formula & symmetry & system & method & ¹⁴N Fermi contact hyperfine constant [MHz] & ¹⁴N anisotropic hyperfine constant b (A∥ = a + 2b) [MHz] & ¹⁴N quadrupole coupling constant e²qQ/h [MHz] & nuclear quadrupole coupling asymmetry η & ∫(ρ↑ − ρ↓) dV over the atom's Voronoi cell [electrons] & net p-electron spin within the atom's projector augmented-wave sphere [electrons] \\
\hline
wurtzite AlN & P63mc & Y on Al's site, charge +1, spin 1/2, about Cs symmetry, nucleus: N with 3 Al at 1.85 to 1.88 Å and 1 Y at 2.14 Å, 3.68 Å from the atom with the most spin, mean of 2 alike & HSE06 & 0.56 & 1.23 & -1.01 & 0.05 & 0.023 & 0.017 \\